1. gas-phase reaction WOCl → WCl + O: a collision-limit estimate on CCSD(T)//PBE0-D3(BJ) with Lindemann falloff (remark: not checked against measurements) log10 of an upper bound on the rate constant in s⁻¹ (300 °C, in 100 Pa of N2) -56.3
2. gas-phase reaction RhO2 → RhO + O: a collision-limit estimate on r²SCAN-D4//PBE0-D3(BJ) with Lindemann falloff (remark: not checked against measurements) log10 of an upper bound on the rate constant in s⁻¹ (300 °C, in 100 Pa of N2) -31.0
3. gas-phase reaction CH3CH(CH3)NCHCHNH → CH3CHCH3 + NHCHCHN: a collision-limit estimate on r²SCAN-D4//PBE0-D3(BJ) with Lindemann falloff (remark: not checked against measurements) log10 of an upper bound on the rate constant in s⁻¹ (300 °C, in 100 Pa of N2) -5.7
4. gas-phase reaction Mo((CH3)3CN)2(N(CH3)2)2 → Mo(CH3C(CH3)N)((CH3)3CN)(N(CH3)2)2 + CH3: a collision-limit estimate on ωB97M(2)//PBE0-D3(BJ) with Lindemann falloff (remark: not checked against measurements) log10 of an upper bound on the rate constant in s⁻¹ (300 °C, in 100 Pa of N2) -6.3
5. gas-phase reaction CH3CH(CH3)NCHCHNC(CH2)CH3 → CH3C(CH2)NCHCHNC(CH3)CH3 + H: a collision-limit estimate on ωB97M(2)//PBE0-D3(BJ) with Lindemann falloff (remark: not checked against measurements) log10 of an upper bound on the rate constant in s⁻¹ (300 °C, in 100 Pa of N2) -13.3
6. gas-phase reaction CH3CH(CH3)NCCH2 → CH3CHCH3 + CH2CN: a collision-limit estimate on r²SCAN-D4//PBE0-D3(BJ) with Lindemann falloff (remark: not checked against measurements) log10 of an upper bound on the rate constant in s⁻¹ (300 °C, in 100 Pa of N2) 0.7
7. gas-phase reaction Al(iPr-amd)I2 → AlI2 + iPr-amd, iPr-amd: N,N'-diisopropylacetamidinate: a collision-limit estimate on PBE0-D3(BJ) with Lindemann falloff (remark: not checked against measurements) log10 of an upper bound on the rate constant in s⁻¹ (300 °C, in 100 Pa of N2) -24.3
8. gas-phase reaction BH2N(C(CH3)(NCH(CH3)2))(CH(CH3)2) → BH2N(C(CH3)(NCH(CH3)2))(CHCH3) + CH3: a collision-limit estimate on ωB97M-V//PBE0-D3(BJ) with Lindemann falloff (remark: not checked against measurements) log10 of an upper bound on the rate constant in s⁻¹ (300 °C, in 100 Pa of N2) -10.5